First-principles data

SnF4(001) surface, reaction Sn(OCH3)2* + F* + CH3OH(g) → Sn(OCH3)3* + HF(g) at a top Sn atom (originally bonded to 6 F), 1.65 nm² cell; RPBE//r2SCAN+rVV10 (remark: not checked against measurements); energy change on ligand uptake: 0.49 eV
AlAs (F-43m) with Mg on 1.56% of the Al sites (3.4×10²⁰ cm⁻³), periodic array of neutral dopants, at the undoped r2SCAN lattice, no spin-orbit coupling; r2SCAN meta-GGA (remark: not checked against measurements); energy shift upon doping of the lowest component of the split valence band maximum: -0.267 eV; spectral weight carried by the lowest component of the split valence band maximum: 10 %; energy of the second-lowest VBM-derived level in the doped crystal relative to the undoped VBM: 0.056 eV; spectral weight of the second-lowest VBM-derived level: 90 %
the reaction 5 MoO2Cl2(g) + 11/2 SiH3CH3(g) → Mo5Si3(s) + 5/2 SiCl4(g) + 11/2 CO(g) + 33/2 H2(g) + 9/4 O2(g); r2SCAN+rVV10//rev-vdW-DF2 (remark: this method missed its lab check, putting depositions too far uphill); ΔE_elec of reaction: 16.10 eV; Gibbs free energy change at 200 °C for gaseous reactants and products each at 1 bar: 5.40 eV; Gibbs free energy change at 300 °C for gaseous reactants and products each at 1 bar: 3.59 eV; Gibbs free energy change at 400 °C for gaseous reactants and products each at 1 bar: 1.74 eV
ScAl [No. 221], solute Si atoms, rich limits set by the pure elements or spontaneous vacancies, ignoring other compounds; RPBE on r2SCAN geometries (remark: the same calculation in r2SCAN missed its lab check; may not be converged with the cell's size; this route is in doubt); Q (V_Sc mechanism, equilibrium, Sc-rich, from the most stable site): 3.95 eV; Al-rich equilibrium activation enthalpy of diffusion via V_Sc, with its most stable site as the zero of energy: 1.35 eV
fragmentation of surface-bound Mo(NH2)(PF3)2 into surface-bound Mo(NH2)(PF3) and PF3 on the (001) face of beta-Mo2N terminated by molybdenum and nitrogen; r2SCAN+rVV10//rev-vdW-DF2 (remark: this method puts whole depositions too far uphill); reaction energy at infinite separation of the adsorbed species: 0.16 eV
amorphous indium gallium zinc oxide with an atomic ratio of In:Ga:Zn = 1:1:2, In atom (bonded to 6 O; 3.74 Å from the defect) at an O vacancy (charge 0; the missing O was bonded to 1 In, 1 Ga and 2 Zn; nearest metals Zn at 1.8 Å, In at 1.9 Å, Zn at 1.9 Å, Ga at 2.5 Å and Zn at 3.4 Å); r2SCAN meta-GGA (remark: such values missed their lab check, which had only other elements; a learned potential made the glass); C_Q (e²qQ/h) of ¹¹⁵In: 159 MHz; electric field gradient asymmetry parameter: 0.34
HfB2 [No. 191], N interstitial defect, most stable site, N next to 2 B, N taken from NH3 with release of H2; r2SCAN meta-GGA (remark: not checked against measurements); solution energy E_sol excluding zero-point energy: 4.68 eV; solution energy E_sol including zero-point energy: 4.28 eV
a-ZrSiO4, one Kr atom, at one cell's lowest site, centred 1.82 Å from the nearest atom of the undisturbed glass, closest contact Kr to O 2.80 Å; r2SCAN on r2SCAN+rVV10 geometries (remark: not checked against measurements; a learned potential made the glass; bonds of the glass change); insertion energy (from the gas phase, negative when bound): 0.87 eV
C [No. 227], Mg at a substitutional site, neutral, 2 unpaired electrons; r2SCAN + T-matrix and Boltzmann transport (remark: this method missed its lab check; leaves out scattering by the defect's spin or reorientation; rough, as its spin state depends on the k-points; rough, as a distortion around the defect is nearly unstable; sensitive to a small gap between the defect's levels); defect concentration giving ΔκL/κL,0 = −10% at 300 K: 3.8e+17 cm⁻³; defect concentration giving ΔκL/κL,0 = −50% at 300 K: 7.6e+18 cm⁻³
N vacancy with added OH near the interface of Si3N4 on the polar faces of GaN, 1.2 Å into the amorphous Si3N4 from interface 1, the Ga face, (0001), of GaN against Si3N4; r2SCAN meta-GGA (remark: one site in one model; a metastable level in HSE06; the passivant doesn't stay bonded at the defect; the same calculation in HSE06 missed its lab check); defect transition level (+2/+1) above EV of GaN: 2.09 eV; defect transition level (+1/0) above EV of GaN: 1.41 eV
H2O adsorbed on Ru(0001) precovered with 2.9 CH2CHCH2 per nm², 1.02 nm² cell; optB88-vdW//rev-vdW-DF2 (remark: the same calculation in rev-vdW-DF2 missed its lab check on clean surfaces; it binds differently on the clean surface); change in adsorbate binding energy from the clean surface (positive = weakened, negative = strengthened): 0.17 eV
the reaction Al(C2H5)(CH3O)* → Al(CH3O)* + C2H5* on Al-terminated D023-ZrAl3(110); rev-vdW-DF2 (remark: this method puts whole depositions too far uphill); reaction energy at infinite separation of the adsorbed species: 0.72 eV